Compound  Space group  Functional  Result
Ba7Ca2Mn3V2O20  #166  r2SCAN+U  calculated smallest direct gap 2.44 eV
Th2Cu4GaSi3  #115  r2SCAN  optical reflectivity R at 450 nm 51 %; optical reflectivity R at 550 nm 54 %; optical reflectivity R at 633 nm 53 %; optical reflectivity R at 650 nm 52 %